{"formula": "IGZO", "sg": "P2/m", "case": "nitrogen atom occupying an oxygen lattice site, Ga and Zn ordered in rows, charge +4, C1 symmetry, local vibrational mode: the 3rd highest of 3 found about its light atoms, mostly of atoms other than the defect's N", "xc": "PBEsol at r²SCAN's lattice", "remark": "its lab check passed, but had no case like this; further local modes may be missing", "harmonic wavenumber [cm-1]": 740}
{"formula": "amorphous SiOCN with 11% H (modelled as Si40O40N18C10H14)", "case": "one H2 molecule, at one cell's bottleneck, in a ring of 8 Si, 1 C, 2 N and 5 O atoms, centred 2.15 Å from the nearest atom of the undisturbed glass, closest contact H to H 2.09 Å", "xc": "r²SCAN+rVV10", "remark": "not checked against measurements; the glass is a bond-switching model; the top is approximate, as no saddle converged", "barrier to permeation (highest point of the easiest path through the glass, relative to the free gas) [eV]": 0.06, "barrier to diffusion (highest point of the easiest path through the glass, relative to the lowest site) [eV]": 0.19, "zero-point correction to the barrier to permeation [eV]": 0.09}
{"formula": "second TS in the Al-O bond-breaking reaction of the Al2O3 model cluster Al(OH)F(H2O)-OAl(OH)2(H2O) with HF2⁻(aq)", "case": "3 further explicit waters, etchant at 1 mol/L, a path on which the metal first binds the new group; at this point: Al-F forms", "xc": "ωB97M-V/SMD//B3LYP-D4", "Al-O Wiberg bond order (bond to the leaving group)": 0.39, "intrinsic atomic orbital charge on the central Al [e]": 1.53, "intrinsic atomic orbital charge on the leaving O [e]": -0.92, "Al-F Wiberg bond order (forming bond)": 0.14}
{"formula": "2H-tungsten diselenide", "sg": "P63/mmc", "case": "tungsten vacancy paired with a hydrogen interstitial, 2H polytype, at the measured lattice, charge -1, atom: Se with 2 W at 2.48 Å, 2.6 Å from the defect", "xc": "HSE06 ΔSCF on r²SCAN geometries", "remark": "such values missed their lab check, which had only other elements; the ground state's spin is unsure", "core-level Se 3d binding-energy shift (relative to the perfect crystal) [eV]": -1.38}
{"formula": "pair of neutral P and Co atoms in vacuum", "case": "pair energy minus the sum of the isolated-atom energies, lowest state found", "xc": "scalar-relativistic MP2", "remark": "not checked against measurements", "interaction energy (1.1 Å apart) [eV]": 29.83, "interaction energy (2 Å apart) [eV]": -1.922}
{"formula": "SiCl4 on α-cristobalite SiO2(101) with 4.9 Si-CH3/nm²", "case": "not dissociated, surface concentration 0.61E14 cm-2", "xc": "RPA@PBEsol//r²SCAN+rVV10", "remark": "not checked against measurements", "adsorption energy (negative if bound) [eV]": -0.19}
{"formula": "gas-phase dissociation GeH3Et → GeH2Et + H", "xc": "PBE0-D3(BJ)//ωB97X-D3(BJ)", "remark": "not checked against measurements", "bond dissociation energy at 0 K [eV]": 3.46}
{"formula": "gaseous SiBrI3", "case": "name: bromotriiodosilane", "xc": "ωB97M-V without VV10//ωB97X-D3(BJ)", "dipole moment [D]": 0.29}